compound; space group; case; method; lattice constant a [Å]; lattice constant c [Å]; mean distance from the doped site to its 6 nearest neighbours [Å]; change in volume per atom [%]
rhombohedral RbAu3Si; R3, rhombohedral; lead at the silicon position, 1 out of 7; DFT-r2SCAN; 6.868; 8.904; 2.830; 3.447
Hf2WAl3; R-3m; Sn substituting for Al, 1 in 12; DFT-r2SCAN; 5.281; 13.15; 2.730; 1.423